nitrided 4H-SiC/SiO2 stack with (0001) and (000-1) interfaces, Si atom (bonded to 1 H at 1.71 Å and 3 C at 1.83 to 1.85 Å; bonded to the added H; 0.9 Å into the 4H-SiC from the interface at the Si face (0001) of 4H-SiC) at an O vacancy with added H (charge +1; 0.8 Å into the amorphous SiO2 from the interface at the Si face (0001) of 4H-SiC) in a stack
functional: r2SCAN ΔSCF on HSE06 geometries
remark: atoms' shifts narrowly missed their lab check; one small model of the interface; a lower structure may be missing; the frozen core made Si's shifts 12% too large in test molecules
Si 2p binding energy shift with respect to the average in the interior of defect-free 4H-SiC: 1.16 eV

AlAs (F-43m), cleavage on the (111) plane, with a stepped cut in a cell of 8.03 × 8.03 Å at 60°
functional: PBEsol on rescaled r2SCAN geometries
remark: not checked against measurements; may depend on the slab's thickness
relaxed work of separation W_sep for the lowest-energy structure found with r2SCAN (both surfaces combined): 1.839 J/m^2

polar orthorhombic (Pca21) ZrO2, (101) film, ε_biax = +1%, homogeneous ferroelectric switching, layer-swapping path (polar to spacer, spacer to polar)
functional: r2SCAN
remark: not checked against measurements; another path to the same state is lower
ferroelectric switching energy barrier: 65.2 meV per formula unit

monoclinic gallium oxide, zinc-carbon pair (Zn_Ga–C_O), charge +3, O position with CN 3 and d(O–Ga) = 1.84–1.94 Å, plus Ga position with CN 4 and d(Ga–O) = 1.84–1.87 Å
functional: r2SCAN
average Bader charge of 2 O atoms 4.0 Å from the defect center: -1.29 e
net atomic charge from Bader analysis for one Ga atom 4.1 Å from the center of the defect: 1.97 e
net atomic charge from Bader analysis for one O atom 4.3 Å from the center of the defect: -1.28 e
net atomic charge from Bader analysis for one Ga atom 4.4 Å from the center of the defect: 1.92 e